Computed values

- layered hexagonal Al0.67Sc0.33N doped with 16.7 cat% Y, held flat, Al24Sc16Y8N48 SQS supercell, one configuration, coherent with wurtzite (0001) at -2% biaxial strain: HSE06 on r2SCAN+rVV10 geometries (remark: not checked against measurements) highest occupied level with respect to that of the wurtzite film, using the anions for alignment 1.11 eV, CBM relative to the wurtzite film's CBM (anion-aligned) -0.94 eV
- layered hexagonal GaN doped with 16.7 cat% In, held flat, Ga40In8N48 SQS supercell, one configuration, coherent with wurtzite (0001) at -3% biaxial strain: HSE06 on r2SCAN+rVV10 geometries (remark: not checked against measurements) highest occupied level with respect to that of the wurtzite film, using the anions for alignment -0.21 eV, CBM relative to the wurtzite film's CBM (anion-aligned) -0.61 eV
- layered hexagonal (held flat) AlN with Zn on 8.33% of the cation sites and Ti on 8.33% of the cation sites, clamped to the wurtzite phase's (0001) plane at +1% biaxial strain, one quasi-random Al40Zn4Ti4N48 cell: HSE06 on r2SCAN+rVV10 geometries (remark: not checked against measurements) highest occupied level with respect to that of the wurtzite film, using the anions for alignment 0.84 eV, CBM relative to the wurtzite film's CBM (anion-aligned) 0.22 eV
- Al0.75Sc0.25N in the flat-layer P6_3/mmc-type hexagonal structure (planarity imposed), cation sites 6.25% occupied by Zr and 2.08% vacant for charge neutrality, Al32Sc12Zr3N48 SQS supercell, one configuration, coherent with wurtzite (0001) at +2% biaxial strain: HSE06 on r2SCAN+rVV10 geometries (remark: not checked against measurements) highest occupied level with respect to that of the wurtzite film, using the anions for alignment 0.65 eV, CBM relative to the wurtzite film's CBM (anion-aligned) -0.20 eV